DFT results

Compound  Symmetry  System  Functional  Remark  ⁶⁹Ga isotropic hyperfine coupling [MHz]  ⁶⁹Ga anisotropic hyperfine parameter b (A∥ = a + 2b) [MHz]
wurtzite gallium(III) nitride  P63mc  Mn dopant on a Ga site paired with a N monovacancy, charge +1, spin 2, about Cs symmetry, nucleus: Ga with 3 N at 1.93 to 1.95 Å, 3.26 Å from the atom with the most spin, mean of 2 alike  PBEsol on HSE06 geometries  the isotropic part lacks core polarization  22.2  1.85
zinc-blende gallium(III) arsenide  -  C dopant on an As site paired with an As monovacancy, charge -1, spin 1/2, about C1 symmetry, nucleus: Ga with 4 As at 2.45 to 2.48 Å, 4.09 Å from the atom with the most spin  r2SCAN on HSE06 geometries  this charge is never the stable one; the isotropic part lacks core polarization; in a test radical the isotropic part was over 25% off the all-electron value  164  6.26
beta-Ga2O3  C2/m  Fe on Ga's site next to In on Ga's site, charge 0, spin 5/2, on the Ga site with 6 O at a mean 2.00 Å and the Ga site with 6 O at a mean 2.00 Å, about C1 symmetry, nucleus: Ga with 4 O at 1.82 to 1.85 Å, 3.35 Å from the atom with the most spin  HSE  the isotropic part lacks core polarization  7.16  0.89